First-principles data

When an O atom (neighbours Zn at 1.97 Å (which has 4 O), In at 2.20 Å (3 O), In at 2.23 Å (6 O), In at 2.41 Å (6 O); 2.62 Å from the defect) at an O vacancy (charge 0; the missing O was bonded to 1 In and 2 Zn; nearest metals In at 1.3 Å, Zn at 1.7 Å, Zn at 2.7 Å, Zn at 2.8 Å and Zn at 3.2 Å) in amorphous multicomponent oxide with In, Ga and Zn cations in a mole ratio of 5:1:6 is calculated with r²SCAN ΔSCF (remark: not checked against measurements; a learned potential made the glass; includes a lasting rearrangement of the glass), the core-level O 1s binding-energy shift (relative to its element's mean in the defect-free film) is 0.12 eV.

We ran r²SCAN with HSE06 band edges on Zr on Zn's site in zinc-blende ZnS in F-43m and found that its zero phonon line (hole capture at charge +1) is 1.76 eV, its relaxation energy (hole capture at charge +1) is 0.38 eV, its mean phonon energy (hole capture at charge +1) is 37 meV, its lower bound on the Huang Rhys factor (hole capture at charge +1) is 10.2, its classical barrier to nonradiative capture (hole capture at charge +1) is 1.25 eV and its emission width at 300 K (hole capture at charge +1) is 0.36 eV.

When a pair made of a boron-for-gallium substitution and a manganese-for-gallium substitution in GaN (0 charge state, S = 2, near-C1 symmetry) is calculated with PBEsol on HSE06 geometries, the net spin on all the B atoms is 0.02 electrons, the net spin on all the Ga atoms is 0.13 electrons, the net spin on all the Mn atoms is 3.58 electrons and the net spin on all the N atoms is 0.27 electrons.

When the band of the Sn-O stretch of O bonded to Ga, In and Sn (mixed with the In-O stretch of O bonded to Ga, In and Sn; Ga-O stretch of O bonded to Ga, In and Sn; one mode per cell) at the reacting site after the step O-SnMe3* + H2O → O-SnMe2(OH)* + CH4 (earlier: SnMe4 binds at O-H and loses Me as CH4) on a-InGaZnO4 with 6.9 surface OH sites per nm² (1.2 nm² surface cell) is calculated with r²SCAN+rVV10 (remark: such values missed their lab check in r2SCAN+rVV10; one small patch, and a learned potential made the glass; the product may have lower forms), the harmonic wavenumber is 508 cm-1 and the harmonic wavenumber with D in place of H is 498 cm-1.

When Al(N(CH3)2)3 adsorbed on Al/Ni-terminated NiAl(110) precovered with 4.3 N(CH3)2 per nm² (supercell area of 1.64 nm²) is calculated with RPBE//rev-vdW-DF2 (remark: the same calculation in rev-vdW-DF2 missed its lab check on clean surfaces; the search may have missed a lower arrangement of the layer), the adsorption energy (negative if bound) is 0.40 eV.

When a C atom (in C4H10AlO; bonded to 3 H and Al) of the adsorbed product of the step O-H* + AlMe2(OiPr) → O-AlMe(OiPr)* + CH4 on hydroxylated monoclinic ZrO2 (001) facet with 7.5 μ-OH groups per nm² (surface coverage 0.93 nm⁻²) is calculated with PBEsol ΔSCF on r²SCAN+rVV10 geometries (remark: its lab check passed, but had no case like this; the product may have lower forms), the core-level C 1s binding energy (from the vacuum level of the adsorbate-free surface, calibrated to one measured line) is 288.24 eV.

When an O atom (neighbours Zn at 1.96 Å (which has 5 O), Zn at 1.99 Å (4 O), Zn at 2.01 Å (4 O), In at 2.08 Å (4 O); 2.57 Å from the defect) at an O vacancy holding one H (charge -1; as H on metal; the missing O was bonded to 2 In and 1 Zn; nearest metals In at 1.7 Å, Zn at 1.8 Å, In at 2.6 Å, Zn at 2.8 Å and In at 3.0 Å) in amorphous In-Zn oxide (In:Zn = 1:5) is calculated with r2SCAN (remark: not checked against measurements; a learned potential made the glass; it may ionize in a larger cell; metals trap two of the electrons, and in HSE06 such forms are almost never as stable as charge +1; without the cell's charged background, about 0.2 eV higher per unit of positive charge; with the core hole its sign may differ), the initial-state O 1s binding-energy shift (relative to its element's mean in the defect-free film) is -0.39 eV and the initial-state O 1s binding-energy shift (relative to the same atom without the defect) is -0.46 eV.

We ran RPBE on rescaled r²SCAN geometries on a freestanding 0.5 nm (100) film of Al2Au in Fm-3m (3 atomic layers, Al-terminated on both sides, T = 300 K, transport along [011]) (remark: not checked against measurements) and found that its ballistic conductance per width is 6.83 G₀/nm, its ballistic conductance per cross-sectional area is 1.04 ×10¹⁵ S/m², its ratio to the bulk's ballistic conductance per area is 1.49 and its ratio to the bulk's conductivity (at the same constant relaxation time) is 1.19.

We ran r²SCAN+rVV10 on the band of the O-H stretch of OH bonded to two Al (the lower in wavenumber of 2 such; 2 modes per cell) at the reacting site before the step O-H* + HfBr4 → O-HfBr3* + HBr on hydroxylated α-Al2O3(0001), with 15.3 bridging OH per nm² (1.4 nm² cell) (remark: not checked against measurements) and found that its infrared intensity (per cell, field normal to the surface) is 16 km/mol.

We ran PBEsol on the band of the bend of SiH bonded to Ge and two Si (2 modes per cell) beside the reacting site before the step BH3(g) → BH2* + H* (at two bonded surface atoms (bare Ge and bare Ge)) on otherwise H-terminated Si(110) (1.3 nm² surface cell) (remark: not checked against measurements; rough, from few k-points) and found that its infrared intensity (per cell, summed over both in-plane directions) is 510 km/mol.

When the surface reaction H2O2(ads) → 2 OH(ads) on Mo(110) with 2.3 EtCp per nm² coadsorbed (supercell area of 1.75 nm²) is calculated with harmonic transition-state theory on rev-vdW-DF2 (remark: this method missed its lab check on clean surfaces' barriers; no saddle, as the path falls straight to the products), the log10 of the backward rate constant in s⁻¹ (300 °C, per site at unit coverages) is -32.2.

We ran r²SCAN+rVV10 on an O atom (in CH3O; bonded to C, and to In of the surface) of the adsorbed product of the step MeOH → OMe* + H* (MeOH dissociates at a bond to H) on bare InP (110) substrate (surface coverage 0.68 nm⁻²) (remark: the product may have lower forms) and found that its bond length O-C is 1.41 Å, its bond length O-In (to the surface) is 2.02 Å and its height above the adsorbate-free surface's top heavy atom is 1.3 Å.

We ran HSE06 on Zr on Hf's site next to a vacancy of O in HfO2 in Pca21 (charge -1, spin 1/2, on the O site with 4 Hf at a mean 2.18 Å, about C1 symmetry, nucleus: Hf with 6 O at 2.04 to 2.22 Å, 3.36 Å from the atom with the most spin) (remark: the electron may be partly the host's own) and found that its net spin on the atom (in its Voronoi cell) is 0.120 electrons, its net s spin on the atom (in its PAW sphere) is 0.002 electrons, its net p spin on the atom (in its PAW sphere) is 0.003 electrons and its net d spin on the atom (in its PAW sphere) is 0.067 electrons.

When an O atom (bonded to 3 Al at 1.79 to 1.97 Å; 2.6 Å from the defect's centre; 3.8 Å into the amorphous Al2O3 from the electrode's outer plane) at F on O's site (2.1 Å into the amorphous Al2O3 from the electrode's outer plane) in a stack of amorphous Al2O3 between TaN(001) electrodes with 4.8 more O per nm² is calculated with PBEsol ΔSCF on r²SCAN geometries (remark: atoms' shifts narrowly missed their lab check; one small model of the interface; the stack has a lower, rebuilt form; the shift's zero is unsure by a few tenths of an eV), the core-level O 1s binding-energy shift (relative to the mean line 3 to 5.5 Å from the metal in the amorphous Al2O3 without the defect) is -0.06 eV, the initial-state part of the O 1s shift (relative to the mean line 3 to 5.5 Å from the metal in the amorphous Al2O3 without the defect) is 0.09 eV and the final-state (screening) part of the O 1s shift (relative to the mean line 3 to 5.5 Å from the metal in the amorphous Al2O3 without the defect) is -0.15 eV.

We ran PBEsol + harmonic transition-state theory on rescaled RPBE geometries and vibrations on diffusion of interstitial sulfur in Co in P6_3/mmc (spin-polarized (FM), fast direction, parallel to the (001) plane) (remark: not checked against measurements; most of the impurity would be trapped at vacancies, so a measured diffusivity would be lower) and found that its log10 of the diffusivity in m²/s (100 °C) is -13.7, its log10 of the diffusivity in m²/s (400 °C) is -10.4, its log10 of the diffusivity in m²/s (800 °C) is -8.9, its activation energy of diffusion (Arrhenius slope at 400 °C) is 0.55 eV and its log10 of the diffusion prefactor D0 in m²/s (400 °C) is -6.3.

We ran r²SCAN+rVV10 on a single F adatom on bare CoSi2(111), ending in a Si-Co-Si trilayer (remark: this method missed its lab check on barriers) and found that its hopping diffusion barrier in the easiest direction is 1.294 eV.